Simulation summary

* decomposition of surface-bound SiH₃Cl to surface-bound SiH₂Cl and H on Si-terminated PtSi(011) (b < a < c) bearing an F precoverage of 5.1 per nm², 1.58 nm² cell: harmonic transition-state theory on optB88-vdW//rev-vdW-DF2 (remark: the same calculation in rev-vdW-DF2 missed its lab check on clean surfaces' barriers; any barrier to entering the layer is left out) base-10 logarithm of the reaction probability per incident gas molecule at 300 °C, if not blocked by the layer -5.6
* decomposition of adsorbed SiH₂I₂ to adsorbed SiH₂I and adsorbed I on silicon-terminated C54 TiSi₂(111) with 15.4 preadsorbed fluorine atoms per square nanometer, 1.36 nm² cell: harmonic transition-state theory on optB88-vdW//rev-vdW-DF2 (remark: the same calculation in rev-vdW-DF2 missed its lab check on clean surfaces' barriers; the layer has a lower arrangement that the search missed; the surface itself rearranges; counts from the reactant's rearranged layer; the top may be too high, as its layer is in a higher form than the reactant's; may include a further rebuilding of the surface) base-10 logarithm of the reaction probability per incident gas molecule at 300 °C, if not blocked by the layer -21.2
* reaction SiH3N(CH3)2* → SiH2N(CH3)2* + H* on Si-terminated CoSi2(111) precovered with 2.7 Me-amd per nm², 1.49 nm² cell, Me-amd: N,N'-dimethylacetamidinate: harmonic transition-state theory on r2SCAN+rVV10//rev-vdW-DF2 (remark: the same calculation in rev-vdW-DF2 missed its lab check on clean surfaces' barriers; the layer has a lower arrangement that the search missed; may be too fast, as any rise to the separated fragments isn't counted) base-10 logarithm of the reaction probability per incident gas molecule at 300 °C, if not blocked by the layer -6.6
* acac loss from adsorbed Ru(acac)2(CO)₂, giving Ru(acac)(CO)₂* and acac*, over Ru(0001) at a precoverage of 7.5 O atoms per nm², 1.59 nm² cell, acac: acetylacetonate: harmonic transition-state theory on optB88-vdW//rev-vdW-DF2 (remark: the same calculation in rev-vdW-DF2 missed its lab check on clean surfaces' barriers; any barrier to entering the layer is left out; only an estimate, as no saddle converged; may be too fast, as any rise to the separated fragments isn't counted) base-10 logarithm of the reaction probability per incident gas molecule at 300 °C, if not blocked by the layer 0.0
* H loss from Si₃H₈* to give SiH₃SiHSiH₃* and H* on the Si-terminated (112) facet of tetragonal-phase WSi₂ already carrying 14.5 F adatoms per nm², 1.24 nm² cell: harmonic transition-state theory on RPBE//rev-vdW-DF2 (remark: the layer has a lower arrangement that the search missed; the surface itself rearranges; counts from the reactant's rearranged layer; the top may be too high, as its layer is in a higher form than the reactant's; may include a further rebuilding of the surface) base-10 logarithm of the reaction probability per incident gas molecule at 300 °C, if not blocked by the layer -20.5
* bond cleavage in AlH(CH₃)₂* yielding Al(CH₃)₂* and H* on the Al/Ir-terminated (110) facet of IrAl decorated with Ir adatoms at 15.6 nm⁻², 1.02 nm² cell: harmonic transition-state theory on RPBE//rev-vdW-DF2 log10 of the reactive sticking coefficient at 300 °C 0.0
* MoCl₄(ads) → MoCl₃(ads) + Cl(ads) on tetragonal MoSi₂(112) (Si termination, Cl precoverage 8.1 nm⁻²), 1.24 nm² cell: harmonic transition-state theory on rev-vdW-DF2 (remark: this method missed its lab check on clean surfaces' barriers; the layer has a lower arrangement that the search missed; the surface itself rearranges; may include a further rebuilding of the surface; no saddle, and the path may rise further; may be too fast, as any rise to the separated fragments isn't counted) base-10 logarithm of the reaction probability per incident gas molecule at 300 °C, if not blocked by the layer -18.6
* loss of one Cl atom from adsorbed MoCl₄ to the Mo(321) surface, leaving MoCl₃* and Cl*, at an oxygen precoverage of 10.8 atoms per nm², 1.11 nm² cell: harmonic transition-state theory on rev-vdW-DF2 (remark: this method missed its lab check on clean surfaces' barriers; the layer rearranges into a higher form than its reference, and a lower one may exist; may be too fast, as any rise to the separated fragments isn't counted) base-10 logarithm of the reaction probability per incident gas molecule at 300 °C, if not blocked by the layer 0.0
* splitting of surface-bound (CH₃)₃CNH₂ into surface-bound CH₃C(CH₂)(CH₃)NH₂ and H on the iridium (111) surface already carrying 1.9 ethylcyclopentadienyl ligands per square nanometer, 1.61 nm² cell: harmonic transition-state theory on RPBE//rev-vdW-DF2 (remark: any barrier to entering the layer is left out; may be too fast, as any rise to the separated fragments isn't counted) base-10 logarithm of the reaction probability per incident gas molecule at 300 °C, if not blocked by the layer -16.7
* reaction Rh(EtCp)(cod)* → Rh(cyclo[CH2CH2CHCHCH2CHCHCH])(EtCp)* + H* on Rh(111) precovered with 10.2 H per nm², 1.57 nm² cell, cod: 1,5-cyclooctadiene: harmonic transition-state theory on rev-vdW-DF2 (remark: this method missed its lab check on clean surfaces' barriers; any barrier to entering the layer is left out; may be too fast, as any rise to the separated fragments isn't counted) base-10 logarithm of the reaction probability per incident gas molecule at 300 °C, if not blocked by the layer 0.0
* the reaction Ru(EtCp)2* → Ru(cyclo[C(CHCH3)CHCHCHCH])(EtCp)* + H* on Al-terminated RuAl(100) precovered with 22.3 Ru per nm², 1.61 nm² cell: harmonic transition-state theory on optB88-vdW//rev-vdW-DF2 (remark: the same calculation in rev-vdW-DF2 missed its lab check on clean surfaces' barriers; the search may have missed a lower arrangement of the layer; may be too fast, as any rise to the separated fragments isn't counted) log10 of the reactive sticking coefficient at 300 °C 0.0
* reaction Si3H8* → SiH3SiH2* + SiH3* on Si-terminated IrSi(011) (axes b < a < c) precovered with 5.1 F per nm², 1.57 nm² cell: harmonic transition-state theory on optB88-vdW//rev-vdW-DF2 (remark: the same calculation in rev-vdW-DF2 missed its lab check on clean surfaces' barriers; the surface itself rearranges; any barrier to entering the layer is left out; only an estimate, as no saddle converged; further bonds break past the saddle) base-10 logarithm of the reaction probability per incident gas molecule at 300 °C, if not blocked by the layer -1.7
* SiF₄* → SiF₃* + F* on Si-terminated Mo₃Si(110) with 14.8 Si/nm² preadsorbed, 1.35 nm² cell: harmonic transition-state theory on RPBE//rev-vdW-DF2 (remark: the layer has a lower arrangement that the search missed) log10 of the reactive sticking coefficient at 300 °C -17.2
* the reaction SiH3Cl* → SiH2Cl* + H* on Ni/Si-terminated NiSi(111) precovered with 7.8 Ni per nm², 1.16 nm² cell: harmonic transition-state theory on optB88-vdW//rev-vdW-DF2 (remark: the same calculation in rev-vdW-DF2 missed its lab check on clean surfaces' barriers; the saddle is mainly another motion than the bond's breaking) log10 of the reactive sticking coefficient at 300 °C 0.0
* the reaction HCl* → Cl* + H* on Si-terminated NbSi2(10-12) precovered with 13.7 F per nm², 1.53 nm² cell: harmonic transition-state theory on rev-vdW-DF2 (remark: this method missed its lab check on clean surfaces' barriers; the surface itself rearranges; the layer rearranges into a higher form than its reference, and a lower one may exist; may include a further rebuilding of the surface; any barrier to entering the layer is left out) base-10 logarithm of the reaction probability per incident gas molecule at 300 °C, if not blocked by the layer -3.9
* reaction NiCp(NO)* → Ni(Cp)* + NO* on Si-terminated NiSi2(111) precovered with 5.2 I per nm², 1.15 nm² cell: harmonic transition-state theory on r2SCAN+rVV10//rev-vdW-DF2 (remark: the same calculation in rev-vdW-DF2 missed its lab check on clean surfaces' barriers; may be too fast, as any rise to the separated fragments isn't counted) base-10 logarithm of the reaction probability per incident gas molecule at 300 °C, if not blocked by the layer -0.7